DFT results

formula  space group  measured  functional  theoretical energy band gap [eV]
thallium vanadium sulfide (Tl₃VS₄)  I-43m  band gap 1.76 eV (cubic, photoconductivity)  DFT-HSE06  2.7